crystal, space group, system, method, result
HfCrCSi, "R3m, #160", -, PET-OMat-S (machine-learned potential), min. optical phonon freq. at Γ (imag. as negative) 150.9 cm⁻¹
intermetallic Ni3Pd, "R-3m, #166", -, EAM (force field), min. optical phonon freq. at Γ (imag. as negative) 72.79 cm⁻¹
B2NP, "R3m, #160", -2% biaxial strain in the (0001) plane, PBE, min. optical phonon freq. at Γ (imag. as negative) 297.4 cm⁻¹
Al3PAsSb, "Cm, #8", -, SevenNet-l3i5 (machine-learned potential), min. optical phonon freq. at Γ (imag. as negative) 84.94 cm⁻¹
K4ZnPAs, "R3m, #160", -, PET-OMAD-S (machine-learned potential), min. optical phonon freq. at Γ (imag. as negative) 39.96 cm⁻¹
GaInAsBi, "R3m, #160", -, PBEsol+D3(BJ), min. optical phonon freq. at Γ (imag. as negative) 30.33 cm⁻¹
tantalum niobium carbide (TaNbC2), "P-6m2, #187", on the lattice of TaNbN2, PET-MAD-S 1.6 (machine-learned potential), min. optical phonon freq. at Γ (imag. as negative) 122.0 cm⁻¹
ZnN4H8Br2, "C2/m, #12", -, PET-MAD-S 1.6 (machine-learned potential), min. optical phonon freq. at Γ (imag. as negative) 46.99 cm⁻¹
zinc tin oxide (ZnSn3O4), "I4mm, #107", "+2% uniaxial strain along [001], other dimensions held", PBE+D3(BJ), min. optical phonon freq. at Γ (imag. as negative) 80.78 cm⁻¹; ε∞ (isotropic average) 7.190; polarization-averaged long-wavelength refractive index 2.681
GeSi7, P-43m, -, MACE-MPA-0 (machine-learned potential), min. optical phonon freq. at Γ (imag. as negative) 130.2 cm⁻¹
Al2PAs, "P-4m2, #115", on the lattice of Ga2PAs, revPBE, min. optical phonon freq. at Γ (imag. as negative) 125.8 cm⁻¹
CaCoSO, "Cmcm, #63", -, MACE-MPA-0 (machine-learned potential), min. optical phonon freq. at Γ (imag. as negative) -108.4 cm⁻¹
Ruddlesden-Popper Ba2PbO4, -, at 5 GPa, PET-OMat-S (machine-learned potential), min. optical phonon freq. at Γ (imag. as negative) 85.14 cm⁻¹
cesium sodium bromide (Cs3Na2Br5), "I4/mmm, #139", -, PET-MAD-S 1.6 (machine-learned potential), min. optical phonon freq. at Γ (imag. as negative) -76.08 cm⁻¹
W2S3Se, "P3m1, #156", at 1.5 GPa, PBE+D3(BJ), min. optical phonon freq. at Γ (imag. as negative) 33.55 cm⁻¹; ε∞ (isotropic average) 12.45; polarization-averaged long-wavelength refractive index 3.529
AsF5, "I4/m, #87", at 0.5 GPa, PBE+D3(BJ), min. optical phonon freq. at Γ (imag. as negative) -105.6 cm⁻¹; ε∞ (isotropic average) 2.207; polarization-averaged long-wavelength refractive index 1.486; birefringence Δn (ne − no) 0.090